compound, symmetry, system, method, remark, result, experiment
Ni2Sn, P63/mmc, -, r²SCAN+rVV10, -, N(E) within ~0.4 eV of E_F 0.580 states/eV per atom, -
IrNi3B2, C2/m, "(110) surface, 10.1 Å film", HLE17, -, vacuum work function 5.74 eV, -
In₅As₄Sb, Cm, "point defect V_In[0] (next to 4 As), 30-atom supercell", HSE06, -, calculated largest energy gap near the Fermi level 0.253 eV; calculated energy of the lowest unoccupied state relative to the highest occupied state 0.000 eV, -
lithium niobite (LiNbO₂), -, "point defect Ag_Nb, 1 of 8 replaced", r2SCAN, -, substitution energy E_sub 6.49 eV, -
LiSrBi, Pnma, "(100) surface, 4.0 Å film", PBEsol, -, valence band maximum below the vacuum level 2.77 eV, -
VSnS₂Se₂, P2/m, -, vdW-DF-C09, -, N(E) within ~0.2 eV of E_F 0.568 states/eV per atom; spin polarization near the Fermi level 41.62 %; largest on-site spin moment 0.781 Bohr magnetons, -
(110) Ti₂VFe surface, P4/mmm, film thickness 6.2 Å, PBEsol, doubtful, vacuum work function 4.36 eV, -
Rb2Li2ZrTe4, C2, "neutral Rb vacancy, 36-atom cell", r²SCAN+D3(BJ), -, calculated largest energy gap near the Fermi level 1.986 eV; calculated energy of the lowest unoccupied state relative to the highest occupied state 0.000 eV, -
HgZnSeTe, P1, -, LDA, -, calculated energy of the lowest unoccupied state relative to the highest occupied state 0.019 eV, -
(101) Rh₅Zn₄Si surface, P4/mmm, film thickness 5.8 Å, r2SCAN, -, calculated band gap E_g 0.00 eV, -
Fe, P6/mmm, -, LDA, -, N(E) within ~0.2 eV of E_F 1.724 states/eV per atom; average electron speed at the Fermi level 2.389 10⁵ m/s; largest on-site spin moment 0.000 Bohr magnetons, "Fe (γ (fcc)): ordered moment 0.7 μB (for Fe, precipitates in fcc copper, 1.5-4.6 K, neutron diffraction)"
Na₃CoO₂, P4₂/mnm, "point defect Li_Na (11-fold site), 1 of 24 replaced", PBEsol, -, calculated largest energy gap near the Fermi level 0.775 eV; calculated energy of the lowest unoccupied state relative to the highest occupied state 0.775 eV, -